{"formula": "MoTaC2", "sg": "P3m1, #156", "xc": "MS1", "D(E) averaged from about 0.2 eV below to about 0.2 eV above EF [states/eV per atom]": 0.440}